{"formula": "TaMoCo6", "sg": "Pmm2", "xc": "DFT-r2SCAN", "mean net atomic charge of Ta from Bader analysis [e]": 1.19, "mean net atomic charge of Mo from Bader analysis [e]": 0.58, "mean net atomic charge of Co from Bader analysis [e]": -0.29}
{"formula": "Ba2CmReO6", "sg": "#225", "xc": "DFT-r2SCAN", "mean net atomic charge of Ba from Bader analysis [e]": 1.58, "⟨q_Bader⟩(Cm) [e]": 2.03, "mean net atomic charge of Re from Bader analysis [e]": 2.57, "mean net atomic charge of O from Bader analysis [e]": -1.29}
{"formula": "FeZn3", "sg": "#221", "xc": "DFT-r2SCAN", "mean net atomic charge of Fe from Bader analysis [e]": 0.11, "mean net atomic charge of Zn from Bader analysis [e]": -0.04}
{"formula": "Pd3IrTe8", "sg": "#12", "xc": "r²SCAN+rVV10", "mean net atomic charge of Pd from Bader analysis [e]": -0.17, "mean net atomic charge of Ir from Bader analysis [e]": -0.39, "mean net atomic charge of Te from Bader analysis [e]": 0.11}
{"formula": "Nb12Al3Sn", "sg": "#47", "xc": "DFT-r2SCAN", "mean net atomic charge of Nb from Bader analysis [e]": 0.13, "mean net atomic charge of Al from Bader analysis [e]": -0.15, "mean net atomic charge of Sn from Bader analysis [e]": -1.06}
{"formula": "Zr9Mo4P", "sg": "#194", "xc": "DFT-r2SCAN", "mean net atomic charge of Zr from Bader analysis [e]": 0.83, "mean net atomic charge of Mo from Bader analysis [e]": -1.34, "mean net atomic charge of P from Bader analysis [e]": -2.11}
{"formula": "CsLiZrSe3", "sg": "#11", "xc": "r²SCAN+rVV10", "mean net atomic charge of Cs from Bader analysis [e]": 0.80, "mean net atomic charge of Li from Bader analysis [e]": 0.86, "mean net atomic charge of Zr from Bader analysis [e]": 2.07, "mean net atomic charge of Se from Bader analysis [e]": -1.25}
{"formula": "AcMoN3", "sg": "C2/c", "xc": "DFT-r2SCAN", "mean net atomic charge of Ac from Bader analysis [e]": 2.18, "mean net atomic charge of Mo from Bader analysis [e]": 2.19, "mean net atomic charge of N from Bader analysis [e]": -1.46}
{"formula": "PdP2O6", "sg": "C2/c", "xc": "DFT-r2SCAN", "mean net atomic charge of Pd from Bader analysis [e]": 1.09, "mean net atomic charge of P from Bader analysis [e]": 3.88, "mean net atomic charge of O from Bader analysis [e]": -1.47}
{"formula": "CaAgSi2", "sg": "#62", "xc": "DFT-r2SCAN", "mean net atomic charge of Ca from Bader analysis [e]": 1.41, "mean net atomic charge of Ag from Bader analysis [e]": -0.37, "mean net atomic charge of Si from Bader analysis [e]": -0.52}
{"formula": "CoRh6Pt5", "sg": "#71", "xc": "DFT-r2SCAN", "mean net atomic charge of Co from Bader analysis [e]": 0.62, "mean net atomic charge of Rh from Bader analysis [e]": 0.11, "mean net atomic charge of Pt from Bader analysis [e]": -0.26}
{"formula": "La4CuZn3", "sg": "#123", "xc": "DFT-r2SCAN", "mean net atomic charge of La from Bader analysis [e]": 1.14, "mean net atomic charge of Cu from Bader analysis [e]": -1.24, "mean net atomic charge of Zn from Bader analysis [e]": -1.11}
{"formula": "WMo2Te6", "sg": "#187", "xc": "r²SCAN+rVV10", "mean net atomic charge of W from Bader analysis [e]": 0.73, "mean net atomic charge of Mo from Bader analysis [e]": 0.68, "mean net atomic charge of Te from Bader analysis [e]": -0.35}
{"formula": "CaGa3(BO3)4", "sg": "#155", "xc": "DFT-r2SCAN", "mean net atomic charge of Ca from Bader analysis [e]": 1.65, "mean net atomic charge of Ga from Bader analysis [e]": 2.09, "mean net atomic charge of B from Bader analysis [e]": 2.43, "mean net atomic charge of O from Bader analysis [e]": -1.47}
{"formula": "YCoNiGa2", "sg": "I-4m2", "xc": "DFT-r2SCAN", "mean net atomic charge of Y from Bader analysis [e]": 1.75, "mean net atomic charge of Co from Bader analysis [e]": -0.42, "mean net atomic charge of Ni from Bader analysis [e]": -0.59, "mean net atomic charge of Ga from Bader analysis [e]": -0.37}
{"formula": "Ti4ZnAlO2", "sg": "#187", "xc": "DFT-r2SCAN", "mean net atomic charge of Ti from Bader analysis [e]": 1.15, "mean net atomic charge of Zn from Bader analysis [e]": -0.89, "mean net atomic charge of Al from Bader analysis [e]": -0.77, "mean net atomic charge of O from Bader analysis [e]": -1.47}